Calculated properties

Q: What does N12 give for a (110)-oriented In3 N1 P2 surface (Cmc21, orthorhombic) (film thickness 7.7 Å) (remark: doubtful: it includes the strain energy of another functional's geometry)?
A: The surface energy is 0.52 J/m2.

Task: estimate the DFT-PBEsol result for a neutral arsenic antisite on the calcium site in As1 Ca1 O1 Sc1 (Pmma, orthorhombic) (cell size N_atoms = 32).
Answer: density of states within about 0.4 eV of the Fermi level 0.105 states/eV per atom

Q: What does DFT-r2SCAN give for Au1 In6 Pd5 (P2/m, monoclinic) (remark: doubtful: it includes the strain energy of another functional's geometry)?
A: The formation energy is -0.48 eV/atom.

Q: What does BEEF-vdW give for a neutral iodine monovacancy (site 2 of 2) in Ga1 I2 (C2, monoclinic) (cell size N_atoms = 48)?
A: The net spin moment of the cell is 1.003 μB and the largest spin moment on one atom is 0.261 μB.

Task: estimate the DFT-PBEsol result for a (11-20)-oriented C2 Mo1 Si1 surface (R3m, rhombohedral) (film thickness 9.3 Å).
Answer: surface energy 2.08 J/m2

Q: What does DFT-PBEsol give for the (010) surface of Au2GaSn2 (Cmc21) (13.0 Å film)?
A: The density of states within about 0.2 eV of the Fermi level is 0.303 states/eV per atom.

Task: estimate the DFT-PBEsol result for a film, in (100) orientation, of Ag1 Pd8 (slab thickness ca. 8 Å, Miller indices {110} in the underlying cubic lattice, Co substitution at the outermost Pd positions).
Answer: calculated band gap 0.00 eV

Q: What does DFT-r2SCAN give for a neutral H interstitial in Ti4Pt3 (R-3) (28-atom cell, Ti-rich)?
A: The formation energy is 0.30 eV.